| crystal | space group | case | method | remark | result |
|---|---|---|---|---|---|
| Hf2CN | P4/nmm | (100) surface, 4.8 Å film | HSE03+SOC | - | electronic DOS in a window of about ±0.2 eV centered on the Fermi energy 0.395 states/eV per atom |
| Mg3Y3Pt2Al | P-62m | (10-10) surface, 19.3 Å film | HSE06 | - | electron work function 3.17 eV |
| Ca2Ni4AlSi3 | C222, orthorhombic | Si-site Sb (4-fold site), substituted fraction x = 1/9 | HSE06 | doubtful: the cells may differ in a second way, such as a distortion that only some of them made, so their differences needn't come from the stated change | electronic DOS in a window of about ±0.4 eV centered on the Fermi energy 0.409 states/eV per atom |
| YInSe2 | R3m, rhombohedral | - | r2SCAN | - | cell volume per atom 28.8 Å³/atom |
| Ga2B3P5 | Imm2, orthorhombic | P-site Si (next to 1 B), substituted fraction x = 1/15 | r2SCAN | doubtful | total magnetization of the cell 0.167 Bohr magnetons; largest on-site spin moment 0.020 Bohr magnetons |
| CaMg2MnSe4 | Fmmm, orthorhombic | neutral Mg vacancy, 32-atom supercell, referenced to the pure elements | PBEsol | - | defect formation enthalpy ΔH_f 2.62 eV |
| AuAl8 | I4/mmm | - | HSE06 | - | electronic DOS in a window of about ±0.2 eV centered on the Fermi energy 0.276 states/eV per atom |
| Nb2Ru6B | Fm-3m, cubic | (111)-oriented surface, slab thickness = 4.5 Å | r2SCAN | - | γ_surf 2.74 J/m2 |
| Ba3SrAs | R-3m, rhombohedral | Ba-site K, substituted fraction x = 1/21 | vdW-DF-cx | - | electronic DOS in a window of about ±0.4 eV centered on the Fermi energy 0.977 states/eV per atom |
| Ti2Si | P-62m, hexagonal | (10-10)-oriented surface, slab thickness = 17.7 Å | HSE06 | - | calculated bandgap energy 0.00 eV |
| Ti5Nb2Au | I4/mmm, tetragonal | neutral Ti vacancy (next to 2 Au, 4 Nb and 2 Ti), 32-atom supercell, referenced to the pure elements | r²SCAN+SOC | doubtful: it includes the strain energy of another functional's geometry | defect formation enthalpy ΔH_f 1.93 eV |
| Zr2RuPd | P4/mmm | (110) surface, 6.8 Å film | v2-sregTM | - | electronic DOS in a window of about ±0.2 eV centered on the Fermi energy 0.732 states/eV per atom |